Task: estimate the HSE result for intermetallic FeZn (110) [#123] (10.7 Å film) (remark: doubtful).
Answer: spin polarisation near the Fermi level -34.68 %

Task: estimate the HSE result for a (0001) film of Co2Se3 (about 10 Å thick, with Cr for the outermost Co).
Answer: spin polarisation near the Fermi level 46.45 %